Calculated properties

r2SCAN run on In5P2AsSb2 [Cm], (010) surface, 4.4 Å film finished: mean distance to the nearest neighbour = 2.572 Å, distance between the film's outermost nuclei = 3.650 Å, shortest distance between two atoms = 2.492 Å